r2SCAN meta-GGA gives SiGe2N4 (P21/m, monoclinic) a calculated band-gap energy of 3.4 eV.